DFT results

Compound	Symmetry	Case	Theory	Remark	Result	experimental value
Sr₂PtAl	R3m, rhombohedral	-	MACE-MPA-0 (machine-learned potential)	-	VRH shear modulus G 9.25 GPa; isotropic Young's modulus in the Voigt–Reuss–Hill (VRH) scheme 24.55 GPa; elastic modulus C11 46.78 GPa; elastic modulus C12 27.25 GPa; elastic modulus C13 11.91 GPa; elastic modulus C33 29.51 GPa	-
CoAl₂	P4/mmm, tetragonal	neutral Al vacancy, 24-atom cell, Al-rich growth conditions	DFT-LDA	-	defect formation energy 2.27 eV	-
Nb	Fd-3m, cubic	(111)-oriented surface, 6.6 Å slab	HSEsol	-	workfunction 4.48 eV	Nb (bcc, Im-3m): work function 4.36 eV (single crystal, (111) face)
Mg₂Sc₃Cu	P4/mmm, tetragonal	(110)-oriented surface, 4.6 Å slab	DFT (r2SCAN)	-	mean nearest-neighbor separation 2.789 angstrom; film thickness (nucleus to nucleus) 2.242 angstrom; separation of the closest pair of atoms 2.564 angstrom	-
Cd2Sn2AsSb3	C2	neutral As-on-Sn antisite, 32-atom cell, from the pure elements	DFT (r2SCAN)	-	defect formation energy 0.98 eV	-
scheelite-type BaWO₄	-	-	r2SCAN+SOC	-	computed maximum gap around the Fermi energy 5.098 eV; computed energy gap between occupied and unoccupied states 5.098 eV	-
FeCoPd₄Ni₁₀	C2/m, monoclinic	-	hybrid DFT (HSE06)	-	net magnetic moment μ 0.94 Bohr magnetons per atom	-
AlGeTe₃	P-31m, trigonal	-	rVV10	-	elastic modulus C33 32.27 GPa; elastic modulus C44 6.23 GPa; Poisson's ratio from the Hill-averaged bulk and shear moduli 0.286	-
AlAsSiS	P3m1	sheet, 3 layers	r2SCAN+D3(BJ)	-	cleavage energy E_cl 0.31 J m⁻²	-
Fe₂PVO₇	-	thin film exposing the (010) face, thickness ≈ 8 Å, indexed as {11-20} in the underlying hexagonal cell	HISS	doubtful: this k-mesh is coarse for a metal	VBM depth below vacuum 6.78 eV	-
Rh2BiTe3	P-3	-	LAK	-	computed energy gap between occupied and unoccupied states 0.000 eV	-
BaCu₂P₂	P4/nmm, tetragonal	neutral H interstitial, 30-atom supercell, referenced to the pure elements	DFT (r2SCAN)	-	defect formation energy 0.09 eV	-